Computed values

crystal; symmetry; system; theory; remark; defect formation enthalpy ΔHf [eV]
La2Pt3InSi4; P-4m2; neutral point defect V_La, 30-atom cell, chemical potentials of the pure elements; GGA-PBEsol; -; 4.72
La4CuZn; P4/mmm; neutral point defect Cu_Zn, 24-atom cell, chemical potentials of the pure elements; r2SCAN meta-GGA; -; 0.47
Zr2ZnN; P63/mmc; neutral Zr vacancy, 32-atom cell, from the pure elements; rev-vdW-DF2; doubtful: it includes the strain energy of another functional's geometry; 3.56
Zr2VS4Te2; Cm; neutral vanadium on the Zr site (4-fold site), 27-atom cell, chemical potentials of the pure elements; r2SCAN meta-GGA; doubtful: it includes the strain energy of another functional's geometry; 2.12